Calculated properties

With r2SCAN, we obtain for interstitial Be at the core of the 30° Shockley partial dislocation with Ga core atoms in As1 Ga1 in F-43m, No. 216 (Burgers vector 1/6⟨112⟩, line along ⟨110⟩, glide plane (111), core structure: glide set, with its core atoms paired along the line, one defect per 16.0 Å of line) (remark: this method missed its lab check in Si; the core shifts or is rebuilt, so it depends on the defects' spacing; includes the potential of a charged line, which depends on the cell) an Eb to the dislocation (q = +2, Eb > 0 attractive) of 1.41 eV.

Calculations on Mn interstitial at the perfect screw dislocation in Si in Fd-3m, No. 227 (Burgers vector 1/2⟨110⟩, line along ⟨110⟩, core structure: glide set, reconstructed with a double period, one defect per 15.4 Å of line) with HSE06 on r²SCAN geometries (remark: the same calculation in r2SCAN missed its lab check; the clean core has a lower form, which was corrected for) yield a defect–dislocation interaction energy, attraction counted as positive, Fermi energy 0.22 eV above the valence band edge of 0.84 eV and a defect–dislocation interaction energy, attraction counted as positive, Fermi energy 0.95 eV above the valence band edge of 1.10 eV.